Computed values

Task: estimate the r2SCAN+rVV10 result for Zr(NEtMe)4 adsorbed on Si0.5Ge0.5(100)-(2×1), with one Cl on each dimer atom (molecularly adsorbed at 0.41 per nm²) (remark: the gap nearly closes, so it's sensitive to the cell and method; one random arrangement of the alloy).
Answer: shortest nonbonded distance from adsorbate Zr to surface Cl 4.04 Å, largest change in Zr-N bond length on adsorption -0.014 Å and largest change in C-H bond length on adsorption 0.011 Å